Calculated properties

gaseous Ti(NH2)(NMe2)2, name: amidobis(dimethylamido)titanium
functional: ωB97M-V//ωB97X-D3(BJ)
ΔE_relax (cation, neutral geometry → cation geometry): -0.25 eV

gaseous GeH(OMe)3, name: trimethoxygermane
functional: ωB97M-V//ωB97X-D3(BJ)
ΔE_relax (cation, neutral geometry → cation geometry): -0.69 eV

gaseous MoF2Cl, name: chlorodifluoromolybdenum
functional: ωB97M-V//ωB97X-D3(BJ)
ΔE_relax (cation, neutral geometry → cation geometry): -0.44 eV
ΔE for anion relaxation from the neutral equilibrium structure: -0.42 eV

gaseous Nb(NtBu)(OH), name: (tert-butylimido)(hydroxo)niobium
functional: ωB97M-V//ωB97X-D3(BJ)
remark: a ground state's spin is unsure
ΔE_relax (cation, neutral geometry → cation geometry): -0.29 eV
ΔE for anion relaxation from the neutral equilibrium structure: -0.09 eV

gaseous RuClBr, name: bromochlororuthenium
functional: ωB97M-V//ωB97X-D3(BJ)
ΔE_relax (cation, neutral geometry → cation geometry): -0.39 eV
ΔE for anion relaxation from the neutral equilibrium structure: -0.08 eV

gaseous HfS, name: hafnium monosulfide
functional: ωB97M-V//ωB97X-D3(BJ)
ΔE_relax (cation, neutral geometry → cation geometry): -0.04 eV
ΔE for anion relaxation from the neutral equilibrium structure: -0.10 eV

gaseous Zn(acac), name: (acetylacetonato)zinc
functional: ωB97M-V//ωB97X-D3(BJ)
ΔE_relax (cation, neutral geometry → cation geometry): -0.62 eV
ΔE for anion relaxation from the neutral equilibrium structure: -0.54 eV

gaseous Ir(MeCp)(C2H4), name: (ethylene)(methylcyclopentadienyl)iridium
functional: ωB97M-V//ωB97X-D3(BJ)
ΔE_relax (cation, neutral geometry → cation geometry): -0.38 eV
ΔE for anion relaxation from the neutral equilibrium structure: -0.26 eV

gaseous SiMe3(dmae), name: (2-dimethylaminoethoxy)trimethylsilane
functional: ωB97M-V//ωB97X-D3(BJ)
ΔE_relax (cation, neutral geometry → cation geometry): -0.98 eV

gaseous SiCl2(OiPr), name: dichloro(isopropoxo)silicon
functional: ωB97M-V//ωB97X-D3(BJ)
ΔE_relax (cation, neutral geometry → cation geometry): -1.38 eV
ΔE for anion relaxation from the neutral equilibrium structure: -1.26 eV

gaseous SeH(NCO), name: hydrido(isocyanato)selenium
functional: ωB97M-V//ωB97X-D3(BJ)
ΔE_relax (cation, neutral geometry → cation geometry): -0.20 eV

gaseous Al(iPr)Cl2, name: dichloro(isopropyl)aluminium
functional: ωB97M-V//ωB97X-D3(BJ)
ΔE_relax (cation, neutral geometry → cation geometry): -0.94 eV

gaseous Ti(NH2)3, name: triamidotitanium
functional: ωB97M-V//ωB97X-D3(BJ)
ΔE_relax (cation, neutral geometry → cation geometry): -0.28 eV

gaseous GaBr3(thf), name: tribromo(tetrahydrofuran)gallium
functional: ωB97M-V//ωB97X-D3(BJ)
ΔE_relax (cation, neutral geometry → cation geometry): -0.84 eV

gaseous SnOI2, name: diiodooxotin
functional: ωB97M-V//ωB97X-D3(BJ)
ΔE_relax (cation, neutral geometry → cation geometry): -0.41 eV
ΔE for anion relaxation from the neutral equilibrium structure: -1.26 eV

gaseous HfF2(NMe2)2, name: bis(dimethylamido)difluorohafnium
functional: ωB97M-V//ωB97X-D3(BJ)
ΔE_relax (cation, neutral geometry → cation geometry): -0.63 eV

gaseous NiI(NH2), name: amidoiodonickel
functional: ωB97M-V//ωB97X-D3(BJ)
remark: a ground state's spin is unsure
ΔE for cation relaxation from the neutral equilibrium structure to a rearranged structure: -0.27 eV

gaseous [CuF]2, name: copper monofluoride dimer
functional: ωB97M-V//ωB97X-D3(BJ)
ΔE_relax (cation, neutral geometry → cation geometry): -0.94 eV
ΔE for anion relaxation from the neutral equilibrium structure: -0.16 eV

gaseous SiCl2(NMe2)2, name: dichlorobis(dimethylamino)silane
functional: ωB97M-V//ωB97X-D3(BJ)
ΔE_relax (cation, neutral geometry → cation geometry): -0.66 eV

gaseous SeF4, name: selenium tetrafluoride
functional: ωB97M-V//ωB97X-D3(BJ)
ΔE_relax (cation, neutral geometry → cation geometry): -0.67 eV
ΔE for anion relaxation from the neutral equilibrium structure: -1.75 eV

gaseous InMe(iBu), name: isobutyl(methyl)indium
functional: ωB97M-V//ωB97X-D3(BJ)
ΔE_relax (cation, neutral geometry → cation geometry): -1.02 eV
ΔE for anion relaxation from the neutral equilibrium structure: -0.48 eV

gaseous TeO2, name: tellurium dioxide
functional: ωB97M-V//ωB97X-D3(BJ)
ΔE_relax (cation, neutral geometry → cation geometry): -0.30 eV
ΔE for anion relaxation from the neutral equilibrium structure: -0.17 eV

gaseous SeMe(CF3), name: methyl(trifluoromethyl)selenium
functional: ωB97M-V//ωB97X-D3(BJ)
ΔE_relax (cation, neutral geometry → cation geometry): -0.19 eV

gaseous CoHCl, name: chlorohydridocobalt
functional: ωB97M-V//ωB97X-D3(BJ)
ΔE for cation relaxation from the neutral equilibrium structure to a rearranged structure: -2.43 eV
ΔE for anion relaxation from the neutral equilibrium structure: -0.01 eV

gaseous HfCp(NH2), name: amido(cyclopentadienyl)hafnium
functional: ωB97M-V//ωB97X-D3(BJ)
remark: spin-contaminated
ΔE_relax (cation, neutral geometry → cation geometry): -0.28 eV
ΔE for anion relaxation from the neutral equilibrium structure: -0.02 eV

gaseous GeF(OH)2, name: fluorodihydroxogermanium
functional: ωB97M-V//ωB97X-D3(BJ)
ΔE_relax (cation, neutral geometry → cation geometry): -1.30 eV
ΔE for anion relaxation from the neutral equilibrium structure: -0.94 eV

gaseous NEtMe2, name: ethyldimethylamine
functional: ωB97M-V//ωB97X-D3(BJ)
ΔE_relax (cation, neutral geometry → cation geometry): -0.72 eV

gaseous TaO(NH2)3, name: triamidooxotantalum
functional: ωB97M-V//ωB97X-D3(BJ)
ΔE_relax (cation, neutral geometry → cation geometry): -0.20 eV

gaseous GaCl3(SMe2), name: trichloro(dimethyl sulfide)gallium
functional: ωB97M-V//ωB97X-D3(BJ)
adiabatic minus vertical energy of the cation (relaxed cation is a loose complex of fragments): -1.16 eV

gaseous ZrCl(OH), name: chloro(hydroxo)zirconium
functional: ωB97M-V//ωB97X-D3(BJ)
remark: a ground state's spin is unsure; not a one-electron transition, so may not be a spectrum's first strong band
ΔE_relax (cation, neutral geometry → cation geometry): -0.24 eV

gaseous RuOBr, name: bromooxoruthenium
functional: ωB97M-V//ωB97X-D3(BJ)
remark: a ground state's spin is unsure; lacks the spin-orbit correction
ΔE_relax (cation, neutral geometry → cation geometry): -0.60 eV

gaseous Hf(SiH3)4, name: tetrakis(silyl)hafnium
functional: ωB97M-V//ωB97X-D3(BJ)
ΔE for cation relaxation from the neutral equilibrium structure to a rearranged structure: -2.28 eV
ΔE for anion relaxation from the neutral equilibrium structure: -0.26 eV